With PBEsol ΔSCF on r2SCAN+rVV10 geometries, we obtain for a surface Zr atom (bonded to 6 O, and to Se of the adsorbate; 1.7 Å below the adsorbate-free surface's top heavy atom) beside reacted H2Se (split into HSe (on Zr) and H (on O)) on hydroxylated monoclinic ZrO2(-111), with 4.5 bridging OH per nm² (coverage 0.75 per nm²) (remark: its lab check passed, but had no case like this; other products may be lower; less sure for a transition metal in a compound) a Zr 3d5/2 relative binding energy (substrate line set to zero) of -0.11 eV.